Ce3Ni2B2N3 in I4/mmm, +1% biaxial strain in the (001) plane
functional: HISS
N(E) within ~0.2 eV of E$_F$: 0.481 states/eV per atom